| formula | space group | case | functional | density of states N(E) averaged over approximately E_F ± 0.2 eV [states/eV per atom] | E_strain [meV atom⁻¹] | mean in-plane stress σ_∥ (positive = tensile) [GPa] |
|---|---|---|---|---|---|---|
| In5PSb4 | R3m | -3% biaxial strain in the (0001) plane | hybrid DFT (HSE06) | 0.027 | 19.54 | -3.272 |